Calculated properties

Task: estimate the PBEsol result for TiTa₂Mo in P4/mmm.
Answer: bulk modulus 187 GPa

Q: What does r2SCAN give for CuNi₃S₄ in P4̄3m?
A: The bulk modulus is 53 GPa.

Q: What does PBEsol give for Fe₂Rh₅Si in Pbam?
A: The bulk modulus is 247 GPa.

Q: What does HSE06 give for Li6H2ClF3 in Cm?
A: The bulk modulus is 31 GPa.